With rev-vdW-DF2, we obtain for the reaction PtCl2(CO)2* + Si* → PtCl(CO)2* + SiCl* on Si-terminated PtSi(011) (axes b < a < c) (remark: this method puts whole depositions too far uphill; a pose with a barely broken bond is lower; a bond is so stretched that an adsorbate may be little more than its pieces) a reaction energy E_rxn, non-interacting separate adsorbates of -0.99 eV.